Calculated properties

dissociation of adsorbed NH3 into adsorbed NH2 and H on Rh(100) by rev-vdW-DF2 (remark: not checked against measurements) → ΔE_r (each adsorbed species calculated separately) -0.17 eV
diamond cubic Si (Fd-3m), C on Si's site next to interstitial N, net spin 0 μB at charge +1 and 1 μB at charge 0 by DD-r2SCAN + one-dimensional multiphonon theory with HSE06 coupling (remark: the carrier changes its orbital on the way; from an extrapolated curve; such values missed their lab check badly, and real capture can be far faster) → direct NMP hole capture cross section, 300 K, charge state 0 2.4e-15 cm²
shorted MIM structure with ruthenium-terminated RuAl(001) plates and a (001)-oriented P4mm PbTiO3 insulator, 16 cation planes thick, ending in TiO2 below and PbO above, CsCl-type RuAl strained to fit the film, abrupt single-domain model, at the bottom electrode by PBEsol on r2SCAN+rVV10 geometries (remark: the same calculation in r2SCAN+rVV10 missed its lab check; the electrode is strained by up to 8.0%; carriers spilled into the film in r2SCAN+rVV10, so barriers and fields reflect a pinned band edge, not the interface; includes any change in the interface's bonding) → ferroelectric modulation of the electron barrier height (polarisation away from minus towards the electrode) 0.83 eV
O adlayer on θ-CuAl2(101) (Al/Cu termination), surface cell area 1.41 nm² by r2SCAN+rVV10//rev-vdW-DF2 (remark: not checked against measurements; the surface itself rearranges; lies above a mixture of thinner and denser layers in rev-vdW-DF2) → integral formation energy per adsorbate at 6.4 nm⁻², referred to gaseous O2 -4.23 eV, integral formation energy per adsorbate at 8.5 nm⁻², referred to gaseous O2 -4.38 eV, integral formation energy per adsorbate at 10.7 nm⁻², referred to gaseous O2 -4.44 eV
gaseous NbH4, name: niobium tetrahydride by G0W0@ωB97X-D3(BJ)//ωB97X-D3(BJ) (remark: not checked against measurements) → negative of the energy of occupied level 1 relative to vacuum, counted from the highest, degenerate levels grouped 8.4 eV, negative of the energy of occupied level 2 relative to vacuum, counted from the highest, degenerate levels grouped 11.3 eV, negative of the energy of occupied level 3 relative to vacuum, counted from the highest, degenerate levels grouped 11.6 eV, negative of the energy of occupied level 4 relative to vacuum, counted from the highest, degenerate levels grouped 12.1 eV
ZrBr3(ads) → ZrBr2(ads) + Br(ads) on Al-terminated D023-ZrAl3(110) by harmonic transition-state theory on r2SCAN+rVV10//rev-vdW-DF2 (remark: the same calculation in rev-vdW-DF2 missed its lab check on barriers) → log10 of the forward rate coefficient in s⁻¹ at 200 °C 9.7, log10 of the forward rate coefficient in s⁻¹ at 300 °C 10.2, log10 of the forward rate coefficient in s⁻¹ at 400 °C 10.6, log₁₀(k_−1/s⁻¹), reverse step, per site with θ = 1 for each reacting adsorbate, T = 300 °C 7.3
dehydrated amorphous SiO2 surface exposing strained silicon atoms and bearing 1.4 free OH groups per square nanometer, C atom (bonded to O and 2 C; one of 2 alike) of intact adsorbed acetylacetone (enol), surface coverage 0.69 nm⁻² by r2SCAN ΔSCF on r2SCAN+rVV10 geometries (remark: not checked against measurements; one small patch, and a learned potential made the glass; the surface is metastable, as it has a lower form; at best metastable, as a reacted form is lower; less sure, as electrons probably drifted into a level that the hole pulls down) → core-level C 1s binding-energy shift relative to C bonded to O and 2 C in gaseous Hacac, C-O 1.25 Å, C-C 1.43 to 1.50 Å 0.96 eV, final-state (screening) part of the C 1s shift (relative to C bonded to O and 2 C in gaseous Hacac, C-O 1.25 Å, C-C 1.43 to 1.50 Å) -1.02 eV
pristine α-Al2O3(1-102), C atom (in C2H5S; bonded to 3 H and C) of reacted EtSH (split into C2H5S (on Al) and H (on O)), surface coverage 0.82 nm⁻² by r2SCAN ΔSCF on r2SCAN+rVV10 geometries (remark: not checked against measurements; other products may be lower) → C 1s BE shift referenced to C with 3 H and one C as bonded neighbours in ethanethiol vapour -0.90 eV, initial-state part of the C 1s shift (relative to C bonded to 3 H and C in gaseous EtSH) 0.39 eV, final-state (screening) part of the C 1s shift (relative to C bonded to 3 H and C in gaseous EtSH) -1.29 eV
V_O defect in the vicinity of the interface between Al2O3 and the In-terminated (001) surface of InP, 1.1 Å into the amorphous Al2O3 from interface 1, the upper cation-terminated (001) face of InP against Al2O3, at a site bonded to 2 Al + 1 In by r2SCAN (remark: one site in one model; a lower structure may be missing; the same calculation in HSE06 missed its lab check) → Hubbard U of the defect level, U_eff, with q = +1 as the middle charge state 0.22 eV
clean Ru(0001) single-crystal surface, ordered monolayer of C6H6O (R-OH → RO* + ½ H2, R = phenyl), 2-molecule cell, 3.97 molecules/nm² by rev-vdW-DF2 (remark: this kind of calculation missed its lab check; such changes were mostly too negative; a ring has leant over, and binds through its carbons) → work function change upon coating -1.01 eV
amorphous In-Zn oxide (In:Zn = 1:2), Zn atom (bonded to 4 O; 2.93 Å from the defect) at interstitial H (charge +1; as a hydroxyl; nearest metals Zn at 2.4 Å, Zn at 2.4 Å, Zn at 2.5 Å, Zn at 2.6 Å and In at 2.8 Å) by r2SCAN (remark: such values missed their lab check; a learned potential made the glass) → ⁶⁷Zn quadrupolar coupling constant C_Q -23.6 MHz, EFG asymmetry parameter η 0.26
amorphous InGaZnO4 with a surface OH density of 6.9 nm⁻², reaction OH* + EtOH → OEt* + H2O (surface group's replacement), 1.16 nm² supercell by transition-state theory on HSE06-D3(BJ)//r2SCAN+rVV10 (remark: not checked against measurements; one patch of a glass that a learned potential made; the barrier may be largely the molecule's release from another site; the products lie above the transition state) → log10(r/s⁻¹) per free site from the gas at 1 Torr and 100 °C 3.3, log10(r/s⁻¹) per free site from the gas at 1 Torr and 200 °C 2.6, log10(r/s⁻¹) per free site from the gas at 1 Torr and 300 °C 2.1, log10(r/s⁻¹) per free site from the gas at 1 Torr and 400 °C 1.9, log10 of the rate constant (s⁻¹) for reaction from the adsorbed state at 100 °C 3.6, log10 of the rate constant (s⁻¹) for reaction from the adsorbed state at 200 °C 5.6
zinc-blende Ge0.5Si0.5, Ir_Ge center, ordered structure, neutral charge state with 1 unpaired electron, defect concentration 1×10²⁰ cm⁻³ by PBEsol (partly with r2SCAN force constants) + T-matrix and Boltzmann transport (remark: the same calculation in r2SCAN missed its lab check; leaves out scattering by the defect's spin or reorientation; from a small supercell, whose images affect the defect strongly; the real, disordered material conducts heat much less well) → mean inverse phonon lifetime at 0.5 THz from defect-induced force-constant changes alone 0.12 ns⁻¹, mean inverse phonon lifetime at 1 THz from defect-induced force-constant changes alone 2.7 ns⁻¹, mean inverse phonon lifetime at 1.5 THz from defect-induced force-constant changes alone 37 ns⁻¹, mean inverse phonon lifetime at 2 THz from defect-induced force-constant changes alone 140 ns⁻¹, mean inverse phonon lifetime at 3 THz from defect-induced force-constant changes alone 63 ns⁻¹, mean inverse phonon lifetime at 4 THz from defect-induced force-constant changes alone 57 ns⁻¹
clean h-La2O3(0001) surface, band of the C-H stretch of CH3 bonded to N (the 2nd highest in wavenumber of 3 such; one mode per cell) at the reacting site after the step SiMe3(NMe2) → SiMe3* + NMe2*, cell area 1.2 nm² by r2SCAN+rVV10 (remark: not checked against measurements; the product may have lower forms) → out-of-plane IR intensity per cell 0.7 km/mol
wurtzite GaN with Li on 4.17% of the cation sites and Nb on 4.17% of the cation sites, stress-free, one quasi-random Ga44Li2Nb2N48 cell, uniform polarization reversal through the layered hexagonal structure by r2SCAN+rVV10 → volume per cation site at the transition state 22.34 Å^3, c/a ratio in the transition-state geometry 1.421, calculated VBM–CBM gap (at the transition state) 1.77 eV
bilayer of GaSe-type GaInSe2 (Se-Ga-In-Se from the bottom) in AbbA CaaC stacking, stacking notation starts at the bottom, capitals mark anions by r2SCAN+rVV10 (remark: not checked against measurements) → E_VBM relative to the top-surface vacuum level, at k = Γ + 0.18(K − Γ) -6.086 eV, layer-resolved VBM weight (layer 1, numbered bottom to top) 34 %, layer-resolved VBM weight (layer 2, numbered bottom to top) 66 %, CBM energy at the Γ point referenced to the top-surface vacuum level -4.611 eV, fraction of the CBM probability density in layer 1 from the bottom 70 %, fraction of the CBM probability density in layer 2 from the bottom 30 %